Calculated properties

Task: estimate the rev-vdW-DF2 result for AlH2(N(CH3)3)(ads) on Pt(111) (remark: a pose with a barely broken bond is lower; some starts fell apart, so it may be short-lived).
Answer: net Bader charge of the adsorbate 0.75 e, ΔΦ_ads at an area of 1.29 nm² per adsorbate -2.42 eV and ω_max of the adsorbate (harmonic) 3050 cm⁻¹

Q: What does r2SCAN+rVV10 give for pyridine adsorbed on Si0.5Ge0.5(100)-(2×1), with one H on each dimer atom (0.82 intact molecules per nm²) (remark: one random arrangement of the alloy)?
A: The net Bader charge of the adsorbate is 0.00 e and the adsorption-induced vacuum level shift is -0.74 eV.

Q: What does rev-vdW-DF2 give for Co/Si-terminated CoSi(100) with adsorbed CoH?
A: The net Bader charge of the adsorbate is -0.39 e, the ΔΦ_ads at an area of 1.17 nm² per adsorbate is -0.05 eV and the ω_max of the adsorbate (harmonic) is 1362 cm⁻¹.

Q: What does r2SCAN+rVV10 give for B2H6 adsorbed on α-cristobalite SiO2(101) with 4.9 single silanols per nm² (coverage 0.61 per nm², intact)?
A: The net Bader charge of the adsorbate is 0.01 e and the adsorption-induced vacuum level shift is -0.12 eV.

Task: estimate the rev-vdW-DF2 result for C2(ads) on Al3Ti(110) with Al termination.
Answer: net Bader charge of the adsorbate -2.99 e, ΔΦ_ads at an area of 1.4 nm² per adsorbate 0.10 eV and ω_max of the adsorbate (harmonic) 1147 cm⁻¹

Task: estimate the rev-vdW-DF2 result for the CCHCHCHCHCH ring adsorbed on Ir(211).
Answer: net Bader charge of the adsorbate -0.28 e, ΔΦ_ads at an area of 1.09 nm² per adsorbate -0.95 eV and ω_max of the adsorbate (harmonic) 3092 cm⁻¹

Q: What does rev-vdW-DF2 give for surface-bound CNH on (10-11)-oriented hexagonal MoSi2 with silicon termination?
A: The net Bader charge of the adsorbate is -2.15 e, the ΔΦ_ads at an area of 1.07 nm² per adsorbate is -0.26 eV and the ω_max of the adsorbate (harmonic) is 3306 cm⁻¹.

Task: estimate the r2SCAN+rVV10 result for WF6 on amorphous Al2O3 with fluorine at 7.2 per nm² (0.90 intact molecules per nm²) (remark: one small patch, and a learned potential made the glass; the surface is metastable, as it has a lower form; a bond of the surface opens).
Answer: net Bader charge of the adsorbate -0.63 e and adsorption-induced vacuum level shift -0.05 eV